DFT results

Calculations on In substituting for Sc in ScCoBN in P4/nmm (1 in 8) with r2SCAN+SOC yield a density of states within about 0.4 eV of the Fermi level of 0.300 states/eV per atom.
Calculations on a neutral O monovacancy (V(O)) (site 1 of 2) in Zr8CO3 in C2/m (36-atom cell, from the pure elements) with r²SCAN yield a formation energy of 5.7 eV.
With HSE, we obtain for Ir2CoGe4 (001) in C2/m (11.1 Å film) a calculated band gap of 0.0 eV.
Calculations on Pu2Rh2In (100) in P4/mbm (11.1 Å film) with GGA-PBEsol yield a density of states within about 0.2 eV of the Fermi level of 2.991 states/eV per atom, a spin polarisation near the Fermi level of 79.77 % and a largest spin moment on one atom of 4.859 μB.
With HSE, we obtain for a neutral Cs vacancy in Cs2Pt3Te4 in Fmmm (36-atom cell) a calculated widest gap near the Fermi level of 1.619 eV and a calculated gap between filled and empty levels of 0.000 eV.
Calculations on Mn5Al in Cmmm with WC yield a density of states within about 0.4 eV of the Fermi level of 1.117 states/eV per atom, a spin polarisation near the Fermi level of 41.71 % and a largest spin moment on one atom of 2.505 μB.
With r²SCAN, we obtain for LaRh4In6 in I-42m a density of states within about 0.4 eV of the Fermi level of 0.543 states/eV per atom.
With HSE, we obtain for an In-on-Zn substitution (In(Zn)) in Ir2Zn2Ga in P4/mbm (1 in 12) a density of states within about 0.4 eV of the Fermi level of 0.207 states/eV per atom.
With HSE, we obtain for NbTa7Mo in Imm2 a formation energy of -0.1 eV/atom.
With r²SCAN, we obtain for a neutral Co-on-Nb antisite defect (Co(Nb)) in L21 NbCo2Al (32-atom cell, from the pure elements) a formation energy of 1.6 eV.
Calculations on Zr4CoPd in P4/mcc with HSE (remark: doubtful: it includes the strain energy of another functional's geometry) yield a formation energy of -0.3 eV/atom.
With r2SCAN+rVV10, we obtain for a Ni-on-Pd substitution (Ni(Pd)) in Ti2PdIn in P4/mmm (1 in 8) a density of states within about 0.4 eV of the Fermi level of 1.100 states/eV per atom.
Calculations on neutral H at an interstitial site (H(i)) in RbAuS2O8 in P-1 (36-atom cell) with EV93 yield a calculated widest gap near the Fermi level of 2.505 eV and a calculated gap between filled and empty levels of 0.753 eV.
Calculations on Na2AlF5 in C2/m with r²SCAN yield a volume of 12 Å³/atom.
Calculations on CdHgSeTe (11-20) in R3m (4.5 Å film) with GGA-PBEsol yield a surface energy of 0.2 J/m2.
Calculations on Ca2AlF8 (100) in C2/m (4.4 Å film) with HSE (remark: doubtful: it includes the strain energy of another functional's geometry) yield a surface energy of 0.6 J/m2.